{"formula": "As2 Ba1 Hf1", "sg": "R-3m, no. 166", "xc": "PBEsol", "elastic Debye temperature [K]": 258.8}
{"formula": "Co1 Pd1 Zr4", "sg": "P4/mmm, no. 123", "xc": "r2SCAN", "remark": "doubtful", "formation energy [eV per atom]": -0.3}
{"formula": "Ba1 Ge2 Se8 Sr3", "sg": "Pm, no. 6", "xc": "PBEsol", "remark": "doubtful", "electron effective mass [electron masses]": 0.29}
{"formula": "As2 Ga5 P2 Sb1", "sg": "Imm2, no. 44", "xc": "PBEsol", "hole mass (harmonic mean over directions) [m_e]": 0.102, "shear modulus (Hill average) [GPa]": 42.98, "Young's modulus (Hill average) [GPa]": 107.3, "Poisson's ratio (Hill average)": 0.248, "Vickers hardness (empirical estimate) [GPa]": 6.490}
{"formula": "S2 Se1 Sr3", "sg": "P-3m1, no. 164", "xc": "PET-OMat-S (machine-learned potential)", "lowest optical phonon at the zone centre (negative if imaginary) [cm⁻¹]": 79.00}
{"formula": "As1 Cd1 Ge1 P1", "sg": "I212121, no. 24", "xc": "r2SCAN", "formation energy [eV per atom]": -0.2}
{"formula": "As1 B3 In1 N3", "sg": "R3m, no. 160", "xc": "PET-OMAD-S (machine-learned potential)", "lowest optical phonon at the zone centre (negative if imaginary) [cm⁻¹]": 67.28}
{"formula": "P1 Rb3 Se4", "sg": "I-43m, no. 217", "xc": "PBEsol", "electron effective mass [electron masses]": 0.71}